Relaxed structures from a DFT study of the ligand transfer F* + TiBr4 → Br* + TiFBr3, which hands Br to a top La atom (originally bonded to 9 F) on LaF3(0001)

They can include metastable forms and reference structures, such as a clean host or a free molecule. Learned potentials proposed many of the starting structures, and made any amorphous part.

A slab (Br4F81La27Ti), relaxed in r2SCAN+rVV10 with the first 24 atoms held:
113
Lattice="12.3864 0 0 6.1932 10.727 0 0 0 27.5" pbc="T T F"
F 9.851 0.834 6.003
F 6.738 0.966 6.004
F 1.99 1.778 6.003
F 3.66 4.408 6.004
F 12.938 4.535 6
F 8.18 5.353 6.004
F 9.845 7.982 6
F 6.738 8.114 6.003
F 14.376 8.937 6
F 10.323 3.577 6.57
F 16.513 7.152 6.57
F 10.322 10.725 6.57
F 0 0 7.025
F 6.193 3.575 7.03
F 12.386 7.151 7.018
La 8.314 2.275 7.205
La 4.007 2.389 7.205
La 12.455 2.486 7.204
La 14.505 5.848 7.205
La 10.198 5.968 7.205
La 6.259 6.062 7.205
La 8.312 9.424 7.204
La 16.392 9.543 7.204
La 12.455 9.638 7.205
F 2.064 3.577 8.017
F 8.257 7.152 8.02
F 14.451 10.724 8.017
F 2.278 0.904 8.405
F 5.838 1.147 8.433
F 10.463 1.521 8.409
F 8.476 4.479 8.415
F 12.027 4.719 8.409
F 4.267 5.1 8.41
F 14.667 8.058 8.404
F 5.84 8.303 8.405
F 10.461 8.673 8.404
F 8.102 2.141 9.607
F 12.662 2.355 9.604
F 3.992 2.642 9.606
F 14.276 5.741 9.601
F 6.474 5.94 9.602
F 10.217 6.216 9.604
F 8.099 9.314 9.615
F 12.662 9.49 9.611
F 16.401 9.788 9.605
F 4.143 0.011 10.348
F 4.13 7.148 10.343
F 10.309 3.569 10.373
La 2.116 1.21 10.83
La 10.285 1.216 10.838
La 12.366 4.721 10.837
La 4.09 4.796 10.83
La 8.293 4.782 10.843
La 6.18 8.293 10.83
La 14.496 8.347 10.826
La 10.298 8.384 10.832
La 6.193 1.151 10.881
F 6.184 3.576 10.919
F 12.387 7.151 10.98
F 6.2 10.721 10.963
F 14.445 3.58 11.27
F 8.263 7.16 11.276
F 14.447 10.712 11.291
F 14.671 6.163 12.045
F 4.221 2.091 12.07
F 12.099 2.455 12.056
F 8.4 2.569 12.061
F 10.389 5.671 12.056
F 5.907 6.014 12.055
F 16.584 9.246 12.057
F 12.087 9.637 12.073
F 8.526 9.779 12.079
F 10.19 0.895 13.243
F 1.891 1.487 13.249
F 6.526 8.388 13.227
F 3.992 4.463 13.258
F 12.688 4.83 13.258
F 8.048 5 13.251
F 10.262 8.054 13.255
F 14.22 8.533 13.255
F 6.456 1.23 13.394
F 10.311 3.564 13.653
F 4.15 7.162 13.65
F 4.168 0.03 13.811
La 4.037 2.323 14.494
La 8.381 2.414 14.486
La 12.303 2.47 14.46
La 10.29 5.837 14.461
La 6.119 6.045 14.468
La 14.581 6.009 14.45
La 16.489 9.43 14.463
La 12.312 9.529 14.49
La 8.364 9.557 14.468
F 12.382 -0.001 14.699
F 6.175 3.559 14.771
F 12.391 7.122 14.796
F 14.428 3.607 15.01
F 8.256 7.144 14.982
F 14.433 10.711 14.974
F 5.694 8.106 15.647
F 2.481 0.854 15.658
F 10.393 1.749 15.652
F 8.756 4.471 15.655
F 11.81 4.477 15.674
F 4.171 5.404 15.651
F 14.981 8.006 15.656
F 10.307 8.896 15.666
F 5.669 0.904 15.955
Br 4.182 2.738 17.7
Br 12.707 9.418 17.719
Br 7.97 2.222 17.816
Ti 5.938 1.053 17.918
Br 5.598 0.875 20.236

A slab (Br4F81La27Ti), relaxed in r2SCAN+rVV10 with the first 24 atoms held:
113
Lattice="12.3864 0 0 6.1932 10.727 0 0 0 27.5" pbc="T T F"
F 9.851 0.834 6.003
F 6.738 0.966 6.004
F 1.99 1.778 6.003
F 3.66 4.408 6.004
F 12.938 4.535 6
F 8.18 5.353 6.004
F 9.845 7.982 6
F 6.738 8.114 6.003
F 14.376 8.937 6
F 10.323 3.577 6.57
F 16.513 7.152 6.57
F 10.322 10.725 6.57
F 0 0 7.025
F 6.193 3.575 7.03
F 12.386 7.151 7.018
La 8.314 2.275 7.205
La 4.007 2.389 7.205
La 12.455 2.486 7.204
La 14.505 5.848 7.205
La 10.198 5.968 7.205
La 6.259 6.062 7.205
La 8.312 9.424 7.204
La 16.392 9.543 7.204
La 12.455 9.638 7.205
F 8.256 0.01 8.006
F 2.073 3.571 7.99
F 8.251 7.149 8.002
F 2.28 0.894 8.435
F 5.815 1.169 8.417
F 10.481 1.521 8.435
F 8.462 4.469 8.381
F 12.046 4.761 8.393
F 4.288 5.081 8.443
F 14.62 8.04 8.398
F 5.836 8.319 8.434
F 10.483 8.649 8.393
F 8.112 2.182 9.615
F 12.71 2.485 9.608
F 3.972 2.608 9.647
F 14.384 5.659 9.617
F 6.46 5.963 9.609
F 10.129 6.148 9.584
F 8.188 9.262 9.609
F 12.63 9.609 9.598
F 16.299 9.735 9.603
F 10.362 3.556 10.437
F 12.368 0.015 10.495
F 12.394 7.134 10.522
F 16.494 7.174 10.468
F 10.283 10.712 10.557
La 6.162 1.172 10.846
F 6.187 3.599 10.835
La 12.418 4.737 10.808
La 8.313 4.766 10.778
La 6.202 8.333 10.848
La 10.296 8.311 10.797
La 14.443 8.382 10.811
La 2.055 1.222 10.865
La 10.277 1.179 10.853
La 4.077 4.795 10.882
F 8.245 0.025 11.184
F 8.223 7.144 11.184
F 2.088 3.567 11.326
F 10.557 5.791 12.038
F 4.283 2.205 12.147
F 12.144 2.197 12.077
F 8.453 2.663 12.098
F 5.817 6.016 12.09
F 14.502 6.243 12.096
F 12.124 9.364 12.059
F 16.798 9.417 12.09
F 8.083 9.817 12.098
F 8.176 5.334 13.11
F 9.77 8.061 13.123
F 14.481 8.923 13.145
F 6.725 0.959 13.166
F 12.822 4.49 13.163
F 10.158 0.936 13.367
F 1.926 1.456 13.377
F 3.857 4.566 13.537
F 6.375 8.288 13.503
F 10.371 10.691 13.698
F 10.314 3.68 13.75
F 12.28 7.146 13.878
F 6.241 3.496 14.028
F 16.354 7.094 13.957
La 6.234 5.903 14.422
La 10.184 6.023 14.44
La 8.355 2.358 14.494
La 12.27 2.486 14.477
La 14.272 5.923 14.522
La 16.455 9.389 14.516
La 8.392 9.574 14.474
La 12.465 9.604 14.464
La 4.074 2.272 14.551
F 18.545 10.691 14.807
F 8.385 0.035 15.164
F 14.391 3.515 15.203
F 8.157 7.229 15.156
F 8.416 4.549 15.478
F 12.043 4.945 15.526
F 14.107 8.145 15.471
F 10.52 8.578 15.487
F 5.865 1.086 15.56
F 2.7 0.718 15.781
F 10.401 2.024 15.773
F 5.378 7.573 15.982
F 15.539 6.341 16.576
Br 5.257 4.361 16.892
Ti 4.527 6.949 17.736
Br 16.212 9.306 17.778
Br 6.734 7.096 18.636
Br 15.794 6.254 19.673

A slab (Br4F81La27Ti), relaxed in r2SCAN+rVV10 with the first 24 atoms held:
113
Lattice="12.3864 0 0 6.1932 10.727 0 0 0 27.5" pbc="T T F"
F 9.851 0.834 6.003
F 6.738 0.966 6.004
F 1.99 1.778 6.003
F 3.66 4.408 6.004
F 12.938 4.535 6
F 8.18 5.353 6.004
F 9.845 7.982 6
F 6.738 8.114 6.003
F 14.376 8.937 6
F 10.323 3.577 6.57
F 16.513 7.152 6.57
F 10.322 10.725 6.57
F 0 0 7.025
F 6.193 3.575 7.03
F 12.386 7.151 7.018
La 8.314 2.275 7.205
La 4.007 2.389 7.205
La 12.455 2.486 7.204
La 14.505 5.848 7.205
La 10.198 5.968 7.205
La 6.259 6.062 7.205
La 8.312 9.424 7.204
La 16.392 9.543 7.204
La 12.455 9.638 7.205
F 2.064 3.576 8.017
F 8.257 7.151 8.019
F 14.451 10.724 8.016
F 2.28 0.903 8.407
F 5.838 1.146 8.434
F 10.462 1.523 8.409
F 8.477 4.479 8.416
F 12.024 4.718 8.41
F 4.267 5.102 8.409
F 14.668 8.058 8.404
F 5.839 8.302 8.407
F 10.461 8.672 8.407
F 8.099 2.142 9.607
F 12.66 2.352 9.604
F 3.998 2.644 9.605
F 14.276 5.739 9.598
F 6.474 5.937 9.601
F 10.213 6.216 9.606
F 8.098 9.312 9.617
F 12.665 9.493 9.611
F 16.401 9.79 9.603
F 4.142 0.009 10.347
F 4.132 7.15 10.347
F 10.309 3.57 10.379
La 2.116 1.209 10.836
La 10.29 1.215 10.835
La 12.367 4.723 10.84
La 4.092 4.797 10.828
La 8.294 4.787 10.84
La 6.18 8.295 10.832
La 10.298 8.384 10.838
La 14.496 8.35 10.826
La 6.189 1.15 10.88
F 6.186 3.575 10.927
F 12.388 7.153 10.975
F 6.202 10.72 10.962
F 14.448 3.579 11.27
F 8.261 7.161 11.28
F 14.448 10.717 11.297
F 14.667 6.158 12.037
F 4.214 2.089 12.067
F 12.108 2.455 12.054
F 8.399 2.561 12.057
F 10.386 5.681 12.058
F 5.921 6.016 12.053
F 16.582 9.26 12.053
F 12.089 9.642 12.071
F 8.528 9.773 12.083
F 10.217 0.907 13.245
F 6.522 8.406 13.23
F 1.88 1.465 13.258
F 4.005 4.467 13.254
F 12.681 4.834 13.255
F 8.054 4.986 13.258
F 10.268 8.053 13.266
F 14.217 8.526 13.25
F 6.434 1.24 13.418
F 10.316 3.57 13.634
F 4.154 7.166 13.627
F 4.166 0.025 13.808
La 14.581 6.011 14.439
La 4.04 2.326 14.495
La 8.386 2.424 14.453
La 12.293 2.467 14.463
La 10.286 5.832 14.468
La 6.115 6.046 14.464
La 16.494 9.429 14.46
La 12.313 9.519 14.494
La 8.366 9.565 14.48
F 12.381 0.005 14.738
F 6.184 3.558 14.767
F 12.388 7.112 14.789
F 8.241 0.002 14.949
F 14.422 3.607 14.982
F 8.257 7.139 14.979
F 4.167 5.429 15.637
F 15.001 8.003 15.638
F 5.695 8.103 15.643
F 2.506 0.861 15.669
F 10.354 1.772 15.659
F 8.754 4.43 15.669
F 11.804 4.469 15.671
F 10.311 8.903 15.677
F 5.567 0.826 16.02
Br 4.309 2.92 17.617
Br 12.902 9.382 17.639
Ti 5.298 0.667 17.96
Br 9.61 10.343 18.827
Br 6.616 1.423 19.74

A slab (BrF80La27), relaxed in r2SCAN+rVV10 with the first 24 atoms held:
108
Lattice="12.3864 0 0 6.1932 10.727 0 0 0 27.5" pbc="T T F"
F 9.851 0.834 6.003
F 6.738 0.966 6.004
F 1.99 1.778 6.003
F 3.66 4.408 6.004
F 12.938 4.535 6
F 8.18 5.353 6.004
F 9.845 7.982 6
F 6.738 8.114 6.003
F 14.376 8.937 6
F 10.323 3.577 6.57
F 16.513 7.152 6.57
F 10.322 10.725 6.57
F 0 0 7.025
F 6.193 3.575 7.03
F 12.386 7.151 7.018
La 8.314 2.275 7.205
La 4.007 2.389 7.205
La 12.455 2.486 7.204
La 14.505 5.848 7.205
La 10.198 5.968 7.205
La 6.259 6.062 7.205
La 8.312 9.424 7.204
La 16.392 9.543 7.204
La 12.455 9.638 7.205
F 2.066 3.578 8.042
F 8.258 7.153 8.041
F 14.451 10.725 8.033
F 2.298 0.93 8.418
F 5.846 1.116 8.403
F 10.436 1.53 8.406
F 8.503 4.491 8.412
F 12.042 4.695 8.399
F 4.24 5.104 8.391
F 14.677 8.084 8.406
F 5.838 8.277 8.398
F 10.442 8.683 8.405
F 8.066 2.19 9.611
F 12.623 2.27 9.611
F 4.109 2.642 9.606
F 14.24 5.81 9.603
F 6.439 5.856 9.582
F 10.3 6.225 9.593
F 8.037 9.378 9.6
F 12.636 9.456 9.634
F 16.47 9.803 9.618
F 4.113 0.001 10.323
F 10.333 3.578 10.346
F 4.131 7.151 10.307
La 6.156 1.161 10.833
La 10.314 1.235 10.845
La 12.366 4.743 10.826
La 4.132 4.805 10.803
La 8.294 4.762 10.838
La 6.169 8.314 10.817
La 14.497 8.322 10.843
La 10.316 8.381 10.832
La 2.088 1.181 10.868
F 6.209 3.564 11.029
F 12.392 7.17 11.066
F 18.57 10.715 11.112
F 2.078 3.578 11.159
F 8.263 7.159 11.173
F 14.447 10.718 11.253
F 10.259 5.672 12.045
F 5.976 6.154 12.014
F 4.075 2.03 12.088
F 8.572 2.543 12.068
F 12.189 2.56 12.087
F 14.771 6.068 12.074
F 16.498 9.171 12.077
F 8.562 9.648 12.062
F 12.047 9.766 12.117
F 4.531 4.402 13.143
F 12.527 5.255 13.165
F 10.387 0.873 13.265
F 1.678 1.079 13.319
F 6.411 1.507 13.259
F 7.969 4.823 13.278
F 10.39 8.064 13.282
F 14.096 8.405 13.272
F 6.422 8.48 13.256
F 10.411 3.57 13.707
F 16.467 7.079 13.721
F 4.054 0.093 13.877
F 2.095 3.583 14.269
La 6.079 5.979 14.425
La 12.326 2.328 14.518
La 4.285 2.424 14.487
La 8.416 2.457 14.476
La 10.395 5.842 14.453
La 14.428 6.022 14.493
La 16.49 9.36 14.472
La 8.308 9.534 14.454
La 12.227 9.611 14.513
F 8.264 7.108 14.796
F 14.443 10.711 14.798
F 6.122 10.591 14.953
F 6.321 3.612 15.09
F 12.344 7.219 15.076
F 4.023 5.07 15.538
F 12.19 4.505 15.562
F 5.772 0.927 15.69
F 10.323 1.768 15.705
F 8.951 4.464 15.699
F 5.651 7.932 15.68
F 14.967 8.024 15.711
F 10.238 8.946 15.706
Br 2.271 1.262 16.515

A slab (Br4F81La27Ti), relaxed in r2SCAN+rVV10 with the first 24 atoms held:
113
Lattice="12.3864 0 0 6.1932 10.727 0 0 0 27.5" pbc="T T F"
F 9.851 0.834 6.003
F 6.738 0.966 6.004
F 1.99 1.778 6.003
F 3.66 4.408 6.004
F 12.938 4.535 6
F 8.18 5.353 6.004
F 9.845 7.982 6
F 6.738 8.114 6.003
F 14.376 8.937 6
F 10.323 3.577 6.57
F 16.513 7.152 6.57
F 10.322 10.725 6.57
F 0 0 7.025
F 6.193 3.575 7.03
F 12.386 7.151 7.018
La 8.314 2.275 7.205
La 4.007 2.389 7.205
La 12.455 2.486 7.204
La 14.505 5.848 7.205
La 10.198 5.968 7.205
La 6.259 6.062 7.205
La 8.312 9.424 7.204
La 16.392 9.543 7.204
La 12.455 9.638 7.205
F 2.064 3.577 8.016
F 8.257 7.152 8.019
F 14.451 10.724 8.016
F 2.277 0.904 8.405
F 5.838 1.148 8.434
F 10.464 1.521 8.409
F 8.476 4.479 8.415
F 12.026 4.72 8.409
F 4.267 5.1 8.41
F 14.666 8.057 8.404
F 5.84 8.304 8.405
F 10.461 8.673 8.404
F 8.103 2.139 9.607
F 12.662 2.357 9.604
F 3.99 2.641 9.606
F 14.277 5.739 9.601
F 6.475 5.942 9.602
F 10.216 6.215 9.604
F 8.1 9.312 9.615
F 12.663 9.492 9.611
F 16.4 9.787 9.605
F 4.143 0.011 10.349
F 4.13 7.148 10.344
F 10.309 3.569 10.374
La 2.116 1.211 10.83
La 10.284 1.216 10.838
La 12.366 4.721 10.837
La 4.09 4.796 10.83
La 8.293 4.782 10.843
La 6.18 8.293 10.829
La 14.496 8.348 10.826
La 10.298 8.384 10.832
La 6.194 1.151 10.881
F 6.184 3.575 10.913
F 12.387 7.151 10.976
F 6.2 10.721 10.959
F 14.445 3.58 11.27
F 8.263 7.16 11.276
F 14.447 10.712 11.292
F 14.669 6.165 12.046
F 4.224 2.093 12.071
F 12.098 2.452 12.056
F 8.396 2.57 12.062
F 10.392 5.673 12.056
F 5.907 6.011 12.056
F 16.586 9.247 12.057
F 12.086 9.634 12.074
F 8.524 9.781 12.079
F 10.185 0.895 13.243
F 1.894 1.493 13.249
F 6.529 8.383 13.227
F 3.987 4.463 13.258
F 12.69 4.826 13.259
F 8.051 5.005 13.251
F 10.256 8.054 13.255
F 14.223 8.537 13.256
F 6.458 1.225 13.395
F 10.311 3.564 13.653
F 4.15 7.162 13.65
F 4.168 0.031 13.811
La 4.035 2.323 14.494
La 8.382 2.413 14.487
La 12.303 2.471 14.46
La 10.288 5.837 14.461
La 6.12 6.045 14.468
La 14.581 6.008 14.45
La 16.488 9.43 14.463
La 12.313 9.531 14.49
La 8.364 9.555 14.468
F 12.383 -0.001 14.692
F 6.175 3.559 14.765
F 12.391 7.122 14.791
F 14.427 3.608 15.015
F 8.256 7.144 14.988
F 14.434 10.711 14.979
F 5.694 8.108 15.646
F 2.478 0.853 15.657
F 10.395 1.748 15.652
F 8.754 4.47 15.654
F 11.808 4.478 15.674
F 4.173 5.403 15.651
F 14.981 8.005 15.656
F 10.309 8.895 15.666
F 5.669 0.905 15.956
Br 4.181 2.738 17.7
Br 12.707 9.419 17.72
Br 7.969 2.222 17.816
Ti 5.938 1.053 17.919
Br 5.597 0.875 20.237

A slab (Br4F81La27Ti), relaxed in r2SCAN+rVV10 with the first 24 atoms held:
113
Lattice="12.3864 0 0 6.1932 10.727 0 0 0 27.5" pbc="T T F"
F 9.851 0.834 6.003
F 6.738 0.966 6.004
F 1.99 1.778 6.003
F 3.66 4.408 6.004
F 12.938 4.535 6
F 8.18 5.353 6.004
F 9.845 7.982 6
F 6.738 8.114 6.003
F 14.376 8.937 6
F 10.323 3.577 6.57
F 16.513 7.152 6.57
F 10.322 10.725 6.57
F 0 0 7.025
F 6.193 3.575 7.03
F 12.386 7.151 7.018
La 8.314 2.275 7.205
La 4.007 2.389 7.205
La 12.455 2.486 7.204
La 14.505 5.848 7.205
La 10.198 5.968 7.205
La 6.259 6.062 7.205
La 8.312 9.424 7.204
La 16.392 9.543 7.204
La 12.455 9.638 7.205
F 8.256 0.01 8.006
F 2.073 3.571 7.99
F 8.251 7.149 8.002
F 2.28 0.894 8.435
F 5.815 1.169 8.417
F 10.481 1.521 8.435
F 8.462 4.469 8.381
F 12.046 4.761 8.393
F 4.288 5.081 8.443
F 14.619 8.04 8.399
F 5.836 8.319 8.434
F 10.483 8.65 8.393
F 8.112 2.181 9.615
F 12.71 2.485 9.607
F 3.972 2.608 9.647
F 14.385 5.659 9.617
F 6.461 5.963 9.609
F 10.129 6.147 9.584
F 8.188 9.262 9.608
F 12.63 9.609 9.598
F 16.298 9.735 9.603
F 10.362 3.556 10.437
F 12.368 0.015 10.495
F 12.394 7.134 10.521
F 16.493 7.173 10.468
F 10.283 10.712 10.557
La 6.162 1.172 10.845
F 6.187 3.599 10.834
La 12.418 4.737 10.807
La 8.313 4.766 10.778
La 6.202 8.333 10.848
La 10.296 8.311 10.797
La 14.443 8.382 10.811
La 2.054 1.221 10.865
La 10.277 1.179 10.853
La 4.077 4.794 10.882
F 8.245 0.025 11.185
F 8.223 7.144 11.184
F 2.088 3.567 11.326
F 10.557 5.791 12.037
F 4.283 2.205 12.147
F 12.145 2.196 12.077
F 8.453 2.663 12.099
F 5.817 6.016 12.09
F 14.502 6.242 12.096
F 12.124 9.363 12.059
F 16.798 9.417 12.09
F 8.083 9.817 12.098
F 8.176 5.335 13.11
F 9.77 8.061 13.123
F 14.481 8.922 13.146
F 6.725 0.959 13.166
F 12.821 4.489 13.163
F 10.158 0.936 13.367
F 1.927 1.456 13.377
F 3.857 4.566 13.537
F 6.374 8.288 13.503
F 10.371 10.692 13.698
F 10.314 3.68 13.75
F 12.279 7.146 13.877
F 6.242 3.496 14.027
F 16.354 7.094 13.958
La 6.232 5.904 14.423
La 10.184 6.024 14.44
La 8.354 2.358 14.494
La 12.27 2.486 14.477
La 14.271 5.923 14.521
La 16.456 9.389 14.516
La 8.392 9.575 14.473
La 12.465 9.604 14.464
La 4.074 2.272 14.551
F 18.546 10.691 14.807
F 8.386 0.034 15.164
F 14.39 3.515 15.202
F 8.156 7.229 15.155
F 8.416 4.549 15.478
F 12.043 4.945 15.525
F 14.104 8.144 15.472
F 10.52 8.578 15.487
F 5.867 1.088 15.559
F 2.702 0.717 15.781
F 10.401 2.024 15.773
F 5.377 7.573 15.984
F 15.539 6.34 16.574
Br 5.257 4.36 16.892
Ti 4.525 6.948 17.737
Br 16.209 9.305 17.778
Br 6.73 7.094 18.641
Br 15.788 6.252 19.672

A slab (Br4F81La27Ti), relaxed in r2SCAN+rVV10 with the first 24 atoms held:
113
Lattice="12.3864 0 0 6.1932 10.727 0 0 0 27.5" pbc="T T F"
F 9.851 0.834 6.003
F 6.738 0.966 6.004
F 1.99 1.778 6.003
F 3.66 4.408 6.004
F 12.938 4.535 6
F 8.18 5.353 6.004
F 9.845 7.982 6
F 6.738 8.114 6.003
F 14.376 8.937 6
F 10.323 3.577 6.57
F 16.513 7.152 6.57
F 10.322 10.725 6.57
F 0 0 7.025
F 6.193 3.575 7.03
F 12.386 7.151 7.018
La 8.314 2.275 7.205
La 4.007 2.389 7.205
La 12.455 2.486 7.204
La 14.505 5.848 7.205
La 10.198 5.968 7.205
La 6.259 6.062 7.205
La 8.312 9.424 7.204
La 16.392 9.543 7.204
La 12.455 9.638 7.205
F 2.064 3.576 8.017
F 8.257 7.151 8.019
F 14.451 10.724 8.016
F 2.28 0.903 8.407
F 5.838 1.147 8.434
F 10.462 1.523 8.409
F 8.477 4.479 8.416
F 12.024 4.718 8.41
F 4.267 5.102 8.409
F 14.668 8.058 8.404
F 5.839 8.302 8.407
F 10.461 8.672 8.407
F 8.099 2.141 9.607
F 12.661 2.352 9.604
F 3.998 2.644 9.605
F 14.276 5.739 9.598
F 6.474 5.938 9.601
F 10.212 6.216 9.606
F 8.098 9.312 9.617
F 12.665 9.494 9.611
F 16.401 9.79 9.603
F 4.142 0.009 10.347
F 4.132 7.15 10.347
F 10.309 3.57 10.379
La 2.116 1.209 10.836
La 10.29 1.215 10.834
La 12.367 4.723 10.84
La 4.092 4.797 10.828
La 8.294 4.787 10.84
La 6.18 8.295 10.832
La 10.298 8.383 10.838
La 14.496 8.35 10.826
La 6.189 1.15 10.88
F 6.186 3.575 10.927
F 12.388 7.153 10.974
F 6.202 10.72 10.962
F 14.448 3.579 11.271
F 8.261 7.161 11.28
F 14.448 10.717 11.297
F 14.667 6.158 12.037
F 4.214 2.089 12.067
F 12.108 2.455 12.054
F 8.399 2.561 12.057
F 10.386 5.681 12.058
F 5.92 6.015 12.053
F 16.582 9.26 12.053
F 12.089 9.642 12.071
F 8.528 9.773 12.083
F 10.216 0.907 13.245
F 6.522 8.405 13.23
F 1.88 1.465 13.258
F 4.004 4.467 13.254
F 12.681 4.833 13.255
F 8.054 4.986 13.258
F 10.268 8.053 13.265
F 14.217 8.526 13.25
F 6.433 1.24 13.418
F 10.316 3.57 13.635
F 4.154 7.166 13.627
F 4.166 0.025 13.807
La 14.581 6.011 14.439
La 4.04 2.325 14.495
La 8.385 2.424 14.453
La 12.293 2.467 14.463
La 10.286 5.832 14.468
La 6.115 6.047 14.464
La 16.494 9.429 14.46
La 12.313 9.519 14.494
La 8.366 9.565 14.48
F 12.381 0.006 14.737
F 6.184 3.558 14.766
F 12.388 7.112 14.788
F 8.241 0.002 14.949
F 14.422 3.607 14.982
F 8.257 7.139 14.98
F 4.167 5.429 15.637
F 15.001 8.003 15.638
F 5.695 8.104 15.643
F 2.506 0.861 15.67
F 10.354 1.772 15.659
F 8.753 4.43 15.669
F 11.804 4.47 15.671
F 10.311 8.903 15.676
F 5.567 0.826 16.02
Br 4.31 2.92 17.617
Br 12.901 9.381 17.638
Ti 5.299 0.667 17.96
Br 9.611 10.344 18.828
Br 6.618 1.423 19.738

A slab (Br4F81La27Ti), relaxed in r2SCAN+rVV10 with the first 24 atoms held:
113
Lattice="12.3864 0 0 6.1932 10.727 0 0 0 27.5" pbc="T T F"
F 9.851 0.834 6.003
F 6.738 0.966 6.004
F 1.99 1.778 6.003
F 3.66 4.408 6.004
F 12.938 4.535 6
F 8.18 5.353 6.004
F 9.845 7.982 6
F 6.738 8.114 6.003
F 14.376 8.937 6
F 10.323 3.577 6.57
F 16.513 7.152 6.57
F 10.322 10.725 6.57
F 0 0 7.025
F 6.193 3.575 7.03
F 12.386 7.151 7.018
La 8.314 2.275 7.205
La 4.007 2.389 7.205
La 12.455 2.486 7.204
La 14.505 5.848 7.205
La 10.198 5.968 7.205
La 6.259 6.062 7.205
La 8.312 9.424 7.204
La 16.392 9.543 7.204
La 12.455 9.638 7.205
F 14.449 3.585 8.005
F 8.265 7.148 8.011
F 14.445 10.721 8.015
F 2.255 0.904 8.424
F 5.831 1.151 8.423
F 10.481 1.502 8.402
F 8.483 4.475 8.418
F 12.032 4.727 8.403
F 4.269 5.099 8.429
F 14.658 8.052 8.41
F 5.843 8.321 8.391
F 10.47 8.679 8.403
F 8.139 2.115 9.595
F 12.672 2.415 9.615
F 3.939 2.634 9.605
F 14.276 5.745 9.628
F 6.491 5.986 9.581
F 10.253 6.215 9.607
F 8.137 9.284 9.602
F 12.642 9.487 9.631
F 16.369 9.759 9.616
F 4.116 0.036 10.392
F 10.312 3.558 10.384
F 4.148 7.135 10.366
F 6.192 3.575 10.739
La 6.194 1.158 10.844
La 10.284 1.206 10.819
La 12.356 4.726 10.831
La 8.289 4.792 10.832
La 6.206 8.293 10.796
La 14.515 8.343 10.84
La 10.299 8.399 10.831
F 6.194 10.723 10.785
La 2.089 1.237 10.871
La 4.095 4.776 10.86
F 12.397 7.159 11.027
F 8.294 7.148 11.21
F 14.432 10.7 11.248
F 14.436 3.611 11.323
F 5.945 5.918 12.027
F 4.28 2.205 12.06
F 12.133 2.371 12.079
F 8.34 2.639 12.053
F 10.398 5.633 12.06
F 14.726 6.201 12.093
F 16.67 9.22 12.099
F 12.024 9.653 12.113
F 8.429 9.801 12.077
F 9.909 0.849 13.15
F 6.722 8.1 13.138
F 6.46 1.239 13.292
F 2.014 1.629 13.319
F 12.676 4.875 13.267
F 8.114 5.045 13.287
F 10.149 8.02 13.259
F 14.239 8.592 13.281
F 4.096 4.566 13.369
F 10.357 3.477 13.679
F 4.002 0.033 13.832
F 4.202 7.203 13.822
F 6.204 10.718 14.073
La 6.199 6.067 14.44
La 4.14 2.334 14.491
La 8.383 2.359 14.459
La 12.411 2.464 14.502
La 10.33 5.772 14.461
La 14.525 6.107 14.475
La 8.282 9.388 14.475
La 12.228 9.644 14.506
La 16.467 9.559 14.502
F 6.24 3.617 14.738
F 12.371 7.173 14.8
F 14.517 3.735 14.976
F 8.174 0 15.081
F 8.322 7.036 15.106
F 10.481 1.419 15.533
F 5.961 8.404 15.508
F 5.639 0.936 15.7
F 8.863 4.298 15.687
F 11.85 4.462 15.696
F 15.008 8.091 15.707
F 10.326 8.896 15.688
F 4.195 5.443 15.853
Br 1.957 0.923 16.499
F 4.328 3.159 16.935
Ti 4.228 4.756 17.747
Br 6.337 5.915 17.801
Br 14.413 5.691 17.873
Br 4.317 3.983 19.957
